DFT results

ωB97M(2)//PBE0-D3(BJ) run on gaseous [CoCl2]2 (remark: a ground state's spin is unsure) finished: energy of the septet relative to the singlet = 3.4 kJ/mol